Relaxed structures from a DFT study of an O vacancy near the interface of ZrO2/SiO2 on Si(001)

They can include metastable forms and reference structures, such as a clean host or a free molecule. Learned potentials proposed many of the starting structures, and made any amorphous part.

A periodic cell (H8O259Si244Zr66, charge +2), relaxed in HSE06:
577
Lattice="10.8885 10.8885 0 -10.8885 10.8885 0 1.0815 -0.3679 38.1182" pbc="T T T"
O 2.861 13.611 0.146
O -2.555 8.111 0.236
O -8.029 13.604 0.157
O -2.565 18.976 0.206
Si -1.422 9.274 0.31
Si -6.858 14.732 0.314
Si 4.032 14.738 0.324
Si -1.435 20.14 0.291
Si 2.002 7.043 0.402
Si 4.1 9.373 0.449
Si 1.603 12.613 0.437
Si 2.001 17.933 0.417
Si 1.61 1.712 0.452
Si -6.784 9.37 0.461
Si -3.69 17.848 0.523
Si -3.685 6.992 0.572
Si 7.502 12.648 0.578
Si -3.391 12.676 0.598
Si -1.716 14.451 0.638
Si -1.721 3.551 0.654
Si 0.246 8.142 1.578
Si 2.827 10.932 1.641
Si 0.24 19.031 1.578
Si 3.021 5.449 1.743
Si -8.055 10.928 1.655
Si -2.416 10.904 1.749
Si 8.474 10.885 1.742
Si 5.674 13.648 1.671
Si -5.22 13.661 1.687
Si -2.577 5.374 1.834
Si -5.258 8.2 1.806
Si 5.631 8.181 1.77
Si -2.581 16.263 1.825
Si 3.023 16.34 1.755
Si 0.104 2.745 1.878
Si 0.103 13.643 1.87
Si -1.099 6.785 3.026
Si -9.364 9.526 3.03
Si 1.529 9.529 3.026
Si -6.617 12.259 3.009
Si 4.269 12.256 2.999
Si -1.107 17.673 3.022
Si 1.555 4.147 3.094
Si -3.855 9.575 3.093
Si 7.026 9.556 3.075
Si 1.555 15.036 3.096
Si -1.108 1.277 3.213
Si -3.967 4.089 3.179
Si -6.55 6.791 3.164
Si 4.338 6.79 3.15
Si -1.104 12.179 3.215
Si -3.967 14.988 3.184
Si -7.982 8.182 4.417
Si -2.483 8.156 4.4
Si 2.911 8.183 4.41
Si -5.261 10.917 4.422
Si 5.626 10.907 4.409
Si -7.963 13.62 4.404
Si 2.927 13.617 4.401
Si -2.487 19.043 4.397
Si -2.541 2.696 4.459
Si 0.213 5.48 4.468
Si -10.637 10.827 4.523
Si 0.253 10.83 4.519
Si -2.54 13.592 4.462
Si 0.209 16.37 4.466
Si -5.247 5.45 4.561
Si -5.249 16.347 4.561
Si -1.159 4.082 5.796
Si 4.249 4.074 5.828
Si -3.833 6.823 5.827
Si 1.568 6.839 5.805
Si -6.606 9.537 5.789
Si -1.152 9.49 5.822
Si 4.283 9.535 5.786
Si 6.979 12.243 5.803
Si -9.286 12.252 5.812
Si -3.906 12.251 5.811
Si 1.604 12.251 5.811
Si -1.159 14.974 5.799
Si 4.248 14.958 5.829
Si -3.836 17.715 5.829
Si 1.563 17.725 5.807
Si -1.157 20.376 5.821
Si -2.526 10.88 7.139
Si 8.36 10.878 7.138
Si 0.211 2.721 7.156
Si -2.497 5.44 7.188
Si 2.909 5.466 7.16
Si -5.229 8.182 7.16
Si 0.207 8.152 7.19
Si 5.659 8.184 7.162
Si -7.94 10.9 7.186
Si 2.949 10.898 7.185
Si -5.253 13.615 7.168
Si 0.212 13.61 7.155
Si 5.635 13.608 7.165
Si -2.499 16.331 7.19
Si 2.907 16.352 7.159
Si 0.203 19.039 7.192
Si -1.175 1.355 8.497
Si -3.891 4.074 8.52
Si 1.558 4.109 8.513
Si -6.596 6.803 8.513
Si 4.293 6.804 8.516
Si -9.321 9.523 8.522
Si -3.862 9.539 8.524
Si 1.57 9.523 8.524
Si 7.024 9.54 8.526
Si -1.173 12.245 8.499
Si -6.577 12.262 8.548
Si 4.312 12.258 8.549
Si -3.892 14.966 8.525
Si 1.558 14.996 8.514
Si -1.145 6.8 8.56
Si -1.148 17.689 8.563
Si 2.95 2.78 9.861
Si -5.243 5.439 9.883
Si 0.21 5.437 9.91
Si 5.646 5.442 9.888
Si -7.938 8.175 9.881
Si -2.522 8.171 9.901
Si 2.951 8.175 9.885
Si 8.364 8.173 9.903
Si -5.195 10.906 9.892
Si 0.167 10.863 9.853
Si 5.692 10.905 9.896
Si 11.054 10.863 9.851
Si -2.541 13.591 9.879
Si 8.347 13.59 9.878
Si 2.95 13.666 9.861
Si 0.208 16.324 9.91
Si 1.559 1.374 11.095
Si 1.558 12.262 11.098
Si -1.203 4.079 11.218
Si -3.902 6.81 11.239
Si 1.584 6.815 11.244
Si 6.986 6.813 11.245
Si -6.534 9.528 11.219
Si 4.355 9.527 11.225
Si -1.204 14.969 11.221
Si 1.583 17.704 11.241
Si 4.313 4.101 11.296
Si -1.184 9.533 11.289
Si 9.704 9.535 11.288
Si -3.863 12.241 11.31
Si 7.026 12.241 11.312
Si 4.314 14.988 11.292
Si -7.921 10.969 12.42
Si 2.966 10.969 12.425
Si 0.172 2.649 12.457
Si 0.171 13.538 12.459
Si -2.551 5.459 12.594
Si 2.964 5.512 12.634
Si 0.217 8.168 12.603
Si -2.55 16.352 12.597
Si 2.963 16.398 12.627
Si 0.218 19.059 12.6
Si -5.206 8.175 12.653
Si 5.682 8.175 12.662
Si -2.559 10.846 12.723
Si 8.331 10.845 12.724
Si -5.212 13.614 12.681
Si 5.676 13.614 12.68
Si 1.528 4.037 13.732
Si 1.528 14.928 13.731
Si -9.22 9.602 13.761
Si 1.667 9.6 13.767
Si -6.611 12.197 13.949
Si 4.277 12.2 13.95
Si -1.163 6.812 13.955
Si -1.107 12.209 13.955
Si 9.786 12.207 13.954
Si -3.876 15.011 14.044
Si 7.015 15.006 14.045
Si -1.159 17.706 13.957
Si -6.634 6.914 14.066
Si 4.254 6.915 14.08
Si -3.887 9.474 14.173
Si 7.006 9.476 14.178
Si 2.622 2.514 15.089
Si 0.039 5.173 15.087
Si 2.618 13.403 15.088
Si 0.043 16.067 15.089
Si 0.567 0.184 15.181
Si -2.165 2.964 15.215
Si -7.61 8.765 15.23
Si 3.284 8.777 15.237
Si 0.562 11.072 15.183
Si -2.165 13.862 15.212
Si -5.03 5.763 15.331
Si 5.862 5.764 15.343
Si -5.796 10.395 15.25
Si 5.099 10.402 15.251
Si -2.652 7.842 15.492
Si 8.242 7.845 15.499
O 1.566 1.393 15.635
O 1.562 12.281 15.63
O -1.05 4.078 15.706
O -1.051 14.975 15.699
O -3.829 6.761 15.805
O 7.066 6.762 15.803
H 0.824 5.799 16.174
H 0.823 16.688 16.182
O 3.055 3.325 16.434
O 3.041 14.211 16.437
O 0.322 10.253 16.59
O -2.727 13.113 16.555
O 8.164 13.091 16.556
O 0.324 21.135 16.584
O 2.51 8.667 16.715
H -5.519 10.82 16.653
H 5.373 10.829 16.654
O 5.127 16.271 16.74
O 2.491 19.521 16.7
O 5.149 5.386 16.762
O -1.984 8.105 16.987
O -1.983 18.988 16.997
Si 1.297 9.368 17.55
Si 1.297 20.246 17.542
Si 2.59 3.398 17.974
O -0.858 5.934 18.02
Si 7.862 13.614 18.05
Si 2.581 14.279 17.979
O -4.415 14.427 18.014
O 6.472 14.435 17.979
O 1.07 4 18.103
Si -3.013 13.625 18.055
O 1.07 14.893 18.126
Si 5.305 15.534 18.149
O -0.842 16.831 18.057
Si 5.317 4.652 18.175
Si -1.089 7.525 18.214
O 0.352 8.251 18.24
Si -1.096 18.42 18.237
O 0.339 19.161 18.266
O -1.666 3.492 18.535
O -1.659 14.395 18.542
Si -0.388 4.512 18.646
O -8.239 12.811 18.609
O 2.644 12.803 18.61
O 3.823 4.219 18.667
O -8.888 10.258 18.696
O 1.959 10.264 18.73
O 3.821 15.096 18.661
Si -0.381 15.408 18.684
O -3.357 12.397 19.026
O 7.489 12.411 19.043
O -4.98 5.588 19.33
O 5.93 5.59 19.356
Si -8.825 11.64 19.523
Si 2.049 11.653 19.547
O -1.827 7.77 19.674
O -1.858 18.656 19.688
O 0.553 1.21 19.926
O -4.232 10.124 20.045
O 0.553 12.148 19.961
O 6.626 10.11 20.052
O -0.175 4.752 20.23
Si 7.526 11.449 20.32
Si -3.343 11.469 20.323
O -0.167 15.632 20.27
O 9.107 11.106 20.526
O -1.767 11.142 20.587
Si -4.551 5.21 20.838
O -7.954 11.479 20.879
O 2.932 11.486 20.897
Si -4.505 16.101 20.861
Si -0.503 0.995 21.095
O -3.095 4.59 21.14
Si -0.489 11.93 21.146
O -3.058 15.463 21.161
Si -1.666 8.009 21.268
Zr -4.916 8.821 21.326
Si -1.695 18.888 21.284
Zr 5.973 8.814 21.363
O -5.587 15.059 21.509
O 5.265 15.053 21.492
O -4.575 6.672 21.559
O 6.349 6.668 21.595
O -0.521 8.974 21.709
O -3.835 12.14 21.706
O 7.072 12.102 21.724
O 3.248 16.663 21.749
O -0.527 19.837 21.697
Zr -1.191 4.455 21.808
O 3.26 5.785 21.768
O -0.864 2.393 21.907
Zr -1.159 15.371 21.878
O -6.753 8.252 21.997
O 4.138 8.254 22.004
O -3.047 8.555 22.043
O -0.85 13.31 21.981
O -1.536 6.6 22.132
O 7.843 8.577 22.088
O 2.867 3.179 22.208
O 2.844 14.047 22.229
O -1.567 17.488 22.154
Si 3.916 4.392 22.261
O 1.547 7.695 22.299
Si 3.879 15.266 22.258
O 1.546 18.578 22.258
O 0.157 0.271 22.399
O 0.199 11.201 22.429
Si 3.022 7.2 22.496
Si 3.015 18.079 22.469
O -5.484 10.277 22.645
O 5.401 10.276 22.687
Zr -7.755 11.926 22.777
Zr 3.144 11.944 22.793
O 0.377 4.807 23.145
Zr 0.717 9.28 23.22
Zr 0.696 20.11 23.215
Zr -3.328 6.64 23.341
O 0.393 15.678 23.27
O -8.298 9.98 23.359
O 2.621 10 23.394
Zr -3.319 17.529 23.414
Zr 6.585 11.743 23.618
Zr -4.303 11.758 23.591
O -6.022 12.809 23.658
O 4.881 12.816 23.7
O 1.597 1.832 23.76
O 1.631 12.713 23.843
O 3.866 4.596 23.918
O -4.433 5.016 23.897
O 3.853 15.486 23.916
Zr -0.462 1.541 23.979
O -2.045 4.905 23.99
O -2.042 15.773 24.042
O -4.433 15.924 23.972
Zr 1.846 3.853 24.146
O -5.012 7.612 24.13
Zr -0.44 12.451 24.064
O -2.47 12.886 24.116
O 8.411 12.926 24.06
O 3.337 18.088 24.142
O 3.348 7.208 24.163
O 5.88 7.616 24.174
Zr -6.447 9.206 24.206
Zr 4.457 9.21 24.262
Zr 1.863 14.714 24.28
Zr -0.444 6.109 24.66
O -2.185 7.507 24.783
O 0.581 7.911 24.798
Zr -0.471 16.916 24.847
O 0.578 18.723 24.789
O -0.207 10.645 24.866
O 10.658 10.662 24.88
O -2.177 18.337 24.898
O -4.691 10.177 24.985
O 6.276 10.165 25.02
Zr 5.01 5.941 25.125
Zr -3.384 14.52 25.142
Zr 7.516 14.54 25.062
Zr 5.024 16.82 25.066
O -7.216 11.222 25.217
O 0.095 3.077 25.261
O 3.768 11.186 25.281
O 1.354 5.502 25.44
O 0.137 13.942 25.398
O -4.334 12.593 25.611
O 6.617 12.593 25.636
O 1.379 16.372 25.584
Zr -6.367 13.078 25.787
O 2.692 3.06 25.923
Zr 4.57 13.079 25.856
O 2.748 13.905 26.02
O 5.635 14.925 26.039
Zr 2.112 7.301 26.148
O -7.161 8.764 26.128
O -5.317 14.911 26.08
Zr 2.166 18.192 26.122
O 3.711 8.731 26.164
O -4.165 6.309 26.412
O 6.656 6.306 26.489
O -1.069 6.085 26.559
O -2.295 9.821 26.554
O 3.794 16.904 26.636
O 3.692 5.998 26.668
O 8.638 9.772 26.694
O -1.132 16.882 26.722
Zr -2.565 7.657 26.781
Zr 8.299 7.582 26.9
Zr -0.351 10.383 26.922
Zr 10.551 10.415 26.936
Zr -4.083 10.683 26.855
Zr 6.834 10.69 26.9
O -2.854 3.761 27.016
Zr -7.831 10.46 27.044
O 1.507 11.651 27.043
O -2.911 14.655 27.042
O 1.303 20.011 27.007
O 1.499 0.805 27.113
Zr 0.962 2.744 27.093
O 1.352 9.13 27.065
Zr 3.074 10.447 27.07
O -0.902 1.492 27.199
O -0.939 12.318 27.21
Zr 0.963 13.588 27.3
O -6.178 11.799 27.461
O 4.814 11.786 27.514
O -4.351 8.86 27.711
O 6.475 8.878 27.724
Zr -4.347 5.024 27.971
O -0.864 8.079 27.974
Zr -4.418 15.806 28.023
O -0.414 3.997 28.208
O 1.68 6.707 28.15
O 1.967 17.749 28.192
O -0.876 18.802 28.152
O -3.662 12.046 28.309
O -0.491 14.805 28.343
Zr -1.951 2.67 28.389
O 7.405 12.056 28.359
O 2.216 3.561 28.487
Zr -2.019 13.376 28.526
O 2.312 14.636 28.471
Zr 3.299 5.334 28.631
Zr -0.737 6.008 28.635
O -2.72 6.155 28.591
O -6.032 14.59 28.609
O 5.065 14.571 28.607
Zr 3.409 16.333 28.652
O -2.89 17.082 28.68
Zr -0.959 16.741 28.898
O -5.617 6.411 28.965
O 5.106 6.371 29.01
O -8.053 9.667 29.022
O -0.233 10.351 29.041
O 2.869 9.646 29.073
O 10.714 10.289 29.06
Zr 0.893 19.328 29.107
Zr 0.871 8.587 29.161
Zr -5.345 12.774 29.349
Zr 5.687 12.763 29.399
Zr 5.737 8.29 29.532
O 0.92 12.776 29.538
O -3.624 14.357 29.542
Zr -5.096 8.355 29.556
O 7.463 14.252 29.679
O -5.478 10.517 29.829
O 0.424 1.97 29.942
O 5.474 10.549 29.875
O -7.256 12.395 30.004
O 3.783 12.435 30.05
O 0.056 7.053 30.209
O 0.182 17.803 30.262
Zr 2.195 2.905 30.447
O -1.646 12.766 30.418
Zr 2.364 13.848 30.388
O 2.64 5.031 30.482
O 7.341 8.175 30.538
O 2.964 15.974 30.543
O -3.545 8.161 30.617
Zr -7.255 10.33 30.702
Zr 3.676 10.402 30.718
Zr 0.003 11.402 30.777
Zr 11.093 11.111 30.866
O -1.373 15.548 30.935
O -1.285 4.321 31.003
O -6.445 8.476 31.084
O 4.47 8.519 31.1
O 0.907 9.391 31.079
O 1.108 20.148 31.063
O -5.052 13.365 31.399
O 5.799 13.542 31.468
Zr -2.995 14.147 31.55
Zr 7.794 14.406 31.684
O 2.019 0.821 31.804
O 1.969 11.788 31.775
O 1.039 14.618 31.806
O 1.108 3.592 32.116
Si 7.683 8.392 32.099
O 3.557 3.429 32.157
Si -3.204 8.464 32.169
Si -0.337 15.385 32.152
Si -0.284 4.394 32.266
O -3.835 5.208 32.268
Zr 0.237 7.893 32.339
O 3.438 14.276 32.333
O -3.851 15.822 32.256
O -1.719 18.77 32.326
O 2.411 7.218 32.418
O -1.749 7.901 32.44
O -3.419 10.032 32.437
O 9.867 10.868 32.356
O 8.018 12.58 32.372
Zr 0.267 18.719 32.355
O 7.431 9.947 32.467
O -1.004 11.04 32.477
O 2.408 18.099 32.466
Zr 2.532 5.19 32.668
O 0.318 5.822 32.695
Si -6.044 13.525 32.685
Si 4.787 13.527 32.737
Zr 2.477 16.081 32.672
O -3.077 12.646 32.809
O 0.313 16.705 32.816
O -7.631 9.866 32.938
O 3.2 9.866 32.879
O 6.519 7.582 32.958
Si 8.392 11.144 32.987
O 4.272 12.013 33.046
O -4.403 7.734 33.083
Si -2.484 11.186 33.109
O -6.61 12.056 33.095
O 4.719 5.959 33.151
Zr -6.846 7.981 33.23
Zr 4.046 7.977 33.173
Si -8.084 11.385 33.225
Si 2.745 11.392 33.172
Si 6.367 5.936 33.299
O -1.103 14.481 33.278
O 4.75 16.892 33.271
O -1.153 3.66 33.438
Si -4.516 6.094 33.41
O -5.476 14.238 34.034
O 0.292 8.715 34.134
O 5.469 14.199 34.055
O 0.264 19.588 34.126
O 1.915 0.824 34.489
O 1.928 11.699 34.488
O 2.374 5.243 34.605
O 8.228 11.139 34.597
O 2.41 16.128 34.615
O -2.655 10.975 34.719
O -3.714 16.708 34.703
O -3.663 5.865 34.758
Si -0.899 14.33 34.94
O 3.391 7.626 35.008
O 3.353 18.54 35.048
Si -0.901 3.489 35.078
O 0.63 13.786 35.279
O 0.611 2.884 35.362
O -2.083 13.385 35.448
O -1.668 18.349 35.423
O 3.479 2.554 35.521
O -1.637 7.503 35.473
O 3.487 13.446 35.502
O 8.743 13.473 35.535
O -1.269 15.8 35.483
O -1.233 4.962 35.633
Si -0.144 8.172 35.591
Si 1.96 12.852 35.643
Si -5.782 13.702 35.571
Si 5.107 13.7 35.598
Si -0.178 19.02 35.575
Si 1.96 1.956 35.674
Si 2.414 6.477 35.658
O -4.69 12.482 35.684
O 6.188 12.47 35.733
Si -2.426 16.937 35.684
Si 2.399 17.357 35.671
Si -2.393 6.106 35.763
Si -3.084 12.141 35.759
Si 7.8 12.176 35.769
O 0.922 7.016 35.946
O 0.886 17.86 35.924
O -0.086 9.246 36.827
O -5.458 14.688 36.822
O 5.432 14.703 36.831
O -0.112 20.103 36.802
O 1.901 1.217 37.105
O 2.856 5.896 37.1
O 1.89 12.144 37.09
O 2.834 16.789 37.118
O -3.069 6.052 37.226
O 8.176 11.626 37.223
O -3.042 16.879 37.176
O -2.756 11.682 37.256
H -0.154 3.613 37.447
H -5.054 9.571 37.366
H 5.827 9.576 37.353
H -0.169 14.507 37.42
O -6.779 7.867 38.093
O 4.1 7.874 38.08
